the aqueous [Ru(CH₂N₄)(OH)(H₂O)₄]²⁺ ion (octahedral, doublet, ligand bound by 1 ring N, protonated at ring N; ligand, in any protonation state: tetrazolate) was studied in B3LYP-D4/C-PCM with no outer waters, where its maximum harmonic vibrational wavenumber equals 3802 1/cm.
Within GGA-PBEsol, a vacancy on the Si sublattice at the Ca-terminated (110) surface of CrB-type CaSi (ideal cut, lowest-energy termination) (remark: not checked against measurements; its lowest form is Ca vacancy plus Ca on Si's site; uses lower magnetic states in which it wasn't relaxed; this ideal face wouldn't be stable in equilibrium) is found to have an E_f^eff at 300 °C (relative to stoichiometric bulk) of 0.60 eV.